Simulation summary

With rev-vdW-DF2, we obtain for the transition state for diffusion of O into the N-terminated ε-TaN(10-11) surface (the most weakly bound atom of an adsorbed layer of 9.5 O atoms/nm² (8 per cell), with the others left on the surface, between its most stable site up to 2.15 Å deep and that 2.15 to 4.3 Å deep) (remark: the layer reconstructs the surface, and other reconstructions may be lower; a whole plane shifted sideways, so it may depend on the slab's size; the saddle leads to a state with a displaced host atom) a z(O) − z(top atoms of clean surface) of -2.90 angstrom, a minimum O–Ta interatomic distance of 1.95 angstrom, a minimum O–N interatomic distance of 2.31 angstrom, a distance d_O–O to the nearest neighbouring O of the overlayer of 2.64 angstrom and a net charge on oxygen (Bader partitioning) of -1.18 e.

With rev-vdW-DF2, we obtain for O occupying an interstitial site under the (131) surface of TiSi2 in the C54 structure with mixed Si/Ti termination (axes a < b < c, the most weakly bound atom of an adsorbed layer of 9.5 O atoms/nm² (7 per cell), with the others left on the surface, most stable site up to 2.15 Å deep) a z(O) − z(top atoms of clean surface) of -0.35 angstrom, a minimum O–Si interatomic distance of 1.79 angstrom, a minimum O–Ti interatomic distance of 2.01 angstrom, a distance d_O–O to the nearest neighbouring O of the overlayer of 2.42 angstrom and a net charge on oxygen (Bader partitioning) of -1.58 e.

Calculations on the saddle point for O migration into the Si-terminated (011) surface of PtSi (b < a < c, 1.3 × 10¹⁴ cm⁻² O, between the most stable sites down to 2.37 Å and from 2.37 to 4.73 Å below the surface) with rev-vdW-DF2 yield a z(O) − z(top atoms of clean surface) of -4.39 angstrom, a minimum O–Si interatomic distance of 1.72 angstrom and a net charge on oxygen (Bader partitioning) of -1.58 e.